First-principles data

crystal, space group, system, theory, remark, result
GaTa2C MAX phase, -, dilute O replacing C (OC), DFT-r2SCAN, -, solution energy at the solubility limit 2.72 eV; misfit volume ΔV -0.1 Å³ per solute atom
antiperovskite InTi3N, -, isolated Zr solute atom, DFT-r2SCAN, it replaces Ti, solution energy at the solubility limit 0.34 eV; misfit volume ΔV 6.4 Å³ per solute atom
AlCuY, P-62m, isolated Si solute atom, DFT-r2SCAN, it replaces Cu, solution energy at the solubility limit -0.04 eV; misfit volume ΔV 0.4 Å³ per solute atom
IrBaP, P213, isolated Si solute atom, DFT-r2SCAN, it replaces P, solution energy at the solubility limit 0.32 eV; misfit volume ΔV 4.2 Å³ per solute atom
Sn2ZnY, P4/nmm, isolated Ru solute atom, DFT-r2SCAN, it replaces Zn, solution energy at the solubility limit 0.68 eV; misfit volume ΔV -1.7 Å³ per solute atom
Sn3Sr, R-3m, isolated Co solute atom, DFT-r2SCAN, it replaces Sn, solution energy at the solubility limit 1.34 eV; misfit volume ΔV -2.9 Å³ per solute atom; magnetic moment of the solute atom 1.9 μ_B
L12 PtNi3, Pm-3m, isolated Pd solute atom, DFT-r2SCAN, it replaces Pt, solution energy at the solubility limit 0.06 eV; misfit volume ΔV 0.1 Å³ per solute atom; magnetic moment of the solute atom 0.3 μ_B
alpha-AlTi3C2, -, isolated Cu solute atom, DFT-r2SCAN, it replaces Al, solution energy at the solubility limit 0.97 eV; misfit volume ΔV -0.9 Å³ per solute atom
Ti4AlN3, P63/mmc, isolated Si solute atom, DFT-r2SCAN, it replaces Al, solution energy at the solubility limit 0.26 eV; misfit volume ΔV -3.0 Å³ per solute atom
Ti3AlN4, Pm-3m, isolated Bi solute atom, DFT-r2SCAN, it replaces Al, solution energy at the solubility limit 3.17 eV; misfit volume ΔV 15.9 Å³ per solute atom
Ta9Co2S6, P-62m, isolated Ga solute atom, DFT-r2SCAN, it replaces Co, solution energy at the solubility limit 0.28 eV; misfit volume ΔV 2.4 Å³ per solute atom
delta-WC, -, dilute F replacing C (FC), DFT-r2SCAN, -, solution energy at the solubility limit 3.54 eV; misfit volume ΔV 2.7 Å³ per solute atom
CrGe, P213, isolated Ga solute atom, DFT-r2SCAN, it replaces Ge, solution energy at the solubility limit 0.22 eV; misfit volume ΔV 0.9 Å³ per solute atom
L10 NiPt, P4/mmm, dilute Y solute, DFT-r2SCAN, it replaces Ni, solution energy at the solubility limit 2.02 eV; misfit volume ΔV 14.5 Å³ per solute atom
Bi2MnCa, P4/nmm, isolated Si solute atom, r2SCAN+rVV10, it replaces Bi, solution energy at the solubility limit 1.37 eV; misfit volume ΔV -12.4 Å³ per solute atom
epsilon-Sn2Au, -, isolated Pd solute atom, DFT-r2SCAN, it replaces Au, solution energy at the solubility limit 0.15 eV; misfit volume ΔV -5.7 Å³ per solute atom